Simulation summary

[r2SCAN meta-GGA] SrZn4Si3 (P4/mmm), Ba at the Sr position, 1 in 4: substitution energy E_sub = 0.0 eV
[DFT (PBEsol)] La3CuSiS7 (P63), As at the S position (site 3 of 3), 1 in 28: substitution energy E_sub = 2.7 eV
[HSE06 hybrid DFT] C-type Lu2Si2O7, Rh at the Lu position, 1 in 6: substitution energy E_sub = 8.4 eV
[r²SCAN+D3(BJ)] TiAu2 (I4/mmm), Sc at the Ti position, 1 in 9: substitution energy E_sub = -1.2 eV
[HSE06 hybrid DFT] RbAu3Si (R3), Pb at the Si position, 1 in 7: substitution energy E_sub = 0.6 eV
[MACE-MPA-0 (machine-learned potential)] Cu2TlInS4 (I-4), Sn substituting for Tl, 1 in 4: substitution energy E_sub = -0.2 eV
[PET-OMat-S+D3(BJ) (machine-learned potential)] In4Ga4As3Sb5 (P1), S at the As position (site 2 of 2), 1 in 6: substitution energy E_sub = -0.5 eV
[r2SCAN meta-GGA] LiNbO3-type ZnGeO3 (R3c), Ga at the Zn position, 1 in 8: substitution energy E_sub = 0.7 eV
[PET-OMat-S (machine-learned potential)] rock-salt InAs (Fm-3m), Au substituting for In, 1 in 27: substitution energy E_sub = 0.2 eV
[HSE06 hybrid DFT] Co2AlSi2 (P-3m1), Zn substituting for Al, 1 in 9: substitution energy E_sub = 1.3 eV
[DFT (PBEsol)] Y2CdSe4 (I41/amd), Cl at the Se position, 1 in 16: substitution energy E_sub = -0.4 eV
[r2SCAN meta-GGA] K2NiF4-type Ca2SiO4 (I4/mmm), Mo at the Si position, 1 in 5 (remark: doubtful: the run may have ended in a false, metastable or unconverged electronic or spin state): substitution energy E_sub = 4.0 eV
[DFT (PBEsol)] TiCo4Au (F-43m), Nb substituting for Ti, 1 in 4 (remark: doubtful): substitution energy E_sub = 0.4 eV
[HSE06 hybrid DFT] Ga3Al4As7 (I-4m2), Hg at the Ga position (site 1 of 2), 1 in 6 (remark: doubtful: it includes the strain energy of another functional's geometry): substitution energy E_sub = 1.9 eV
[r2SCAN meta-GGA] ZnIn2Se4, Cu substituting for Zn in a sheet, 1 in 4: substitution energy E_sub = 1.6 eV
[TM] HfTiGe (P4/nmm), Zr at the Hf position, 1 in 8 (remark: doubtful: it includes the strain energy of another functional's geometry): substitution energy E_sub = -0.2 eV